Simulation summary

formula & symmetry & theory & remark & elastic Debye temperature θ_D [K] \\
\hline
Cd3MgSTe3 & No. 160 & DFT (PBEsol) & - & 172.9 \\
Zr5Mo & C2/m & hybrid DFT (HSE06) & - & 311.2 \\
GaGeSb & No. 166 & DFT (PBEsol) & - & 259.8 \\
AlAuPd2 & No. 123 & SG4 & - & 287.8 \\
ScKSeTe & No. 160 & DFT (PBEsol) & - & 253.9 \\
CaOCl & No. 12 & DFT (PBEsol) & - & 231.8 \\
CdMg4S2Te3 & Cm & PET-OMAD-S+D3(BJ) (machine-learned potential) & - & 204.8 \\
GaZnNiRu & No. 216 & DFT (PBEsol) & - & 412.6 \\
half-Heusler SnPtMg & - & DFT (PBEsol) & - & 237.6 \\
AgLi3Ge2O6 & No. 4 & SevenNet-0 (machine-learned potential) & - & 354.8 \\
TlCu3O2 & P-3m1 & DFT (PBEsol) & doubtful: it relaxed to a cell whose proportions differ from the given one's by over 8% & 138.1 \\
Cd2Nb & No. 191 & DFT (PBEsol) & - & 282.6 \\